PBEsol predicts that FrRbSeS3 (#8) (remark: doubtful: the cell and its end members may not have kept one structure) has a mixing energy relative to FrRbSe4 and FrRbS4 in the C2/m structure of 10.88 meV atom⁻¹.